DFT results

[DFT-r2SCAN] trigonal Mo2ZrSe8 [P-3m1]: mean electron mass = 0.72 electron masses